Computed values

Formula	Space group	System	Functional	Remark	Result	measured
CaPt₅Sb	#2	Sb-site In, substituted fraction x = 1/6	HSE06	-	substitution energy E_sub 0.35 eV	-
Pb₄Cd₂Se₅Te	#164	(101̄0) slab, 11.0 Å thick film	rVV10	-	EA 4.49 eV	-
orthorhombic AgCNS	Pnnm	W substituting for Ag, 12.5% W	GGA-PBEsol	-	mean distance between the dopant and the closest atom 1.909 Å; relative change in mean atomic volume 0.105 %	-
CoNi₂RuCu₃	#44	-	vdW-DF	-	near-Fermi-level density of states (DOS, window half-width ≈ 0.4 eV) 1.131 states/eV per atom; spin polarization near the Fermi level -38.01 %; largest atomic spin magnetic moment 1.637 Bohr magnetons	-
Mg2YCu9	R-3m	-	OFR2	-	near-Fermi-level density of states (DOS, window half-width ≈ 0.4 eV) 0.436 states/eV per atom	-
Pd₈AgGa₂	#12	(110) slab, 11.4 Å thick film	HSE06	doubtful: it includes the strain energy of another functional's geometry	specific surface energy 1.41 J/m^2	-
GaAlSe3	Cmc21	sheet, 3 layers	HISS+SOC	-	calculated energy gap 3.02 eV	-
Sr₂ScRuO₆	#148	neutral Ru-on-Sr antisite, 30 atoms per supercell	GGA-PBEsol	not the ground state; doubtful: the moment doesn't fit the electron count, so bands are partly filled on this k-mesh	near-Fermi-level density of states (DOS, window half-width ≈ 0.4 eV) 0.384 states/eV per atom; spin polarization near the Fermi level -15.32 %; net magnetic moment of the simulation cell (spin only) 6.848 Bohr magnetons; largest atomic spin magnetic moment 1.504 Bohr magnetons	-
Sc₅CuS₈	#216	neutral Cu-on-S antisite (next to 1 Cu and 3 Sc), 28-atom simulation cell, with respect to the elemental phases	GGA-PBEsol	-	defect formation energy 4.29 eV	-
La₂AsBi	#166	-	GGA-PBEsol	-	minimum optical phonon frequency ω_min at the Γ point (imaginary modes negative) 91.34 cm^-1	-
ordered Ga₀.₂₅Al₀.₇₅As	#121	neutral Ga-on-Al antisite (site 2 of 2), 32 atoms per supercell	r²SCAN	doubtful	calculated largest spacing between adjacent energy levels near the Fermi level 1.655 eV	undoped Ga0.25Al0.75As (alloy, F-43m): band gap 2.0 eV (300 K, indirect, Schottky barrier photoresponse)
Sr₂Pd₆Ga	#12	-	LDA	-	near-Fermi-level density of states (DOS, window half-width ≈ 0.4 eV) 0.397 states/eV per atom	-
beryllium diphosphide (BeP₂)	#14	neutral Cu interstitial defect, in the beryllium-rich limit, using a cell of 24 atoms	MACE-MPA-0 (machine-learned potential)	-	defect formation energy 1.15 eV	-
SbAs₃Te₆	#11	As-site P (site 1 of 3), substituted fraction x = 1/12	GW (G₀W₀@r2SCAN)	-	calculated largest spacing between adjacent energy levels near the Fermi level 0.633 eV; calculated HOMO-LUMO gap 0.633 eV	-
Ti₄Ir₂Co	#166	(101̄1) slab, 10.9 Å thick film	LDA	doubtful: it includes the strain energy of another functional's geometry	specific surface energy 2.48 J/m^2	-
Ru₂Al₃	#139	-	r²SCAN	-	near-Fermi-level density of states (DOS, window half-width ≈ 0.4 eV) 0.295 states/eV per atom	-
half-Heusler TiIrAs	F-43m	-	PBEsol+DMFT	-	calculated energy gap 0.81 eV	-
Ru₂CoAl₂	#139	-	LDA	-	heat of formation -0.21 eV per atom	-
Cu₂SiSeTe₂	#36	(010) slab, 7.0 Å thick film	GGA-PBEsol	-	calculated energy gap 0.00 eV	-
KRuTeO₆	#149	-	GGA-PBEsol	not the ground state; without LO-TO splitting	top zone-centre optical mode 647 cm^-1	-
BaLaPd₂As₂	#164	neutral missing Ba atom, 24-atom simulation cell, with respect to the elemental phases	HSE06	doubtful: it includes the strain energy of another functional's geometry	defect formation energy 4.43 eV	-
In2AlTe3	C2/m	-	SevenNet-l3i5+D3(BJ) (machine-learned potential)	-	heat of formation -0.28 eV per atom	-
TaMoSe4	Pm	-	HSE12s	-	calculated energy gap 0.00 eV	-
Cu₂La₂O₂SSe	#99	-	SevenNet-l3i5+D3(BJ) (machine-learned potential)	-	atomic volume 17.0 Å³/atom	-
W₂RhCo	#139	Rh-site Ni, substituted fraction x = 1/8	AM05	-	near-Fermi-level density of states (DOS, window half-width ≈ 0.4 eV) 0.663 states/eV per atom	-
Rb₄Al₃InBi₄H₄	#156	-	HSE06	-	atomic volume 29.1 Å³/atom	-
Y₂Co₂Zn	#127	-	rMS-RPBEl	-	near-Fermi-level density of states (DOS, window half-width ≈ 0.4 eV) 0.883 states/eV per atom	-
HfZr₃Nb	-	(010) film, thickness ≈ 14 Å, indices referred to the ordered cell, Ti substituted for the outermost Zr	GGA-PBEsol	-	average nearest-neighbor distance 2.784 Å; thickness d from the bottommost to the topmost atom 12.85 Å; separation between a replacement atom and the closest atom in the rest of the thin film 2.527 Å	-
RhNiCu₂	#119	(100) slab, 3.6 Å thick film	HSE06	doubtful: it includes the strain energy of another functional's geometry	specific surface energy 1.62 J/m^2	-
TeSe₂	#166	sheet, 1-layer	HSE06+D3	-	ionization potential 5.87 eV	-
Mg₃RuRh₂Sn₃	#189	(101̄0) slab, 6.5 Å thick film	HSE06	-	near-Fermi-level density of states (DOS, window half-width ≈ 0.2 eV) 0.463 states/eV per atom	-
Ag3Cu7	R-3m	Mg substituting for Ag (next to 9 Ag and 3 Cu), 16.7% Mg	r²SCAN	-	near-Fermi-level density of states (DOS, window half-width ≈ 0.4 eV) 0.281 states/eV per atom	-